Simulation summary

LDA run on KAuSe2 [P4/mbm, No. 127], -2% (100) biaxial strain finished: E_strained − E_unstrained = 4.728 meV atom⁻¹, direction-averaged in-plane stress σip (positive for tension) = -1.486 GPa
mBEEF run on Ga5NPAs3 [Cm, No. 8] (remark: doubtful: the cell isn't fully relaxed) finished: atomic volume = 19.7 Å³/atom
PBEsol run on LaRhPoO6 [P312, No. 149] (remark: doubtful) finished: mean electronic dielectric constant ε∞ = 12.57, orientationally averaged refractive index in the long-wavelength limit = 3.545
r2SCAN run on SrAgBi [I41md, No. 109], at 4 GPa finished: DOS within ~0.2 eV of EF = 0.240 states/eV per atom
r2SCAN run on CaCuMnGe2 [I-4m2, No. 119] finished: lowest q = 0 optical phonon frequency ν_opt (minus sign if imaginary) = 79.32 cm^-1
PET-OMAD-S (machine-learned potential) run on Cs2Ba2AsSb [P4mm, No. 99], at 1 GPa finished: atomic volume = 44.2 Å³/atom
PBEsol+D3(BJ) run on SbF3 [Cmcm, No. 63] finished: calculated minimum direct band gap = 3.983 eV
r2SCAN run on Sc2HfPd [P4/mmm], on the lattice of Sc2HfCu finished: average nearest-neighbor distance = 2.912 angstrom, ⟨dNN⟩ (Pd site, 12-fold coordination) = 2.940 angstrom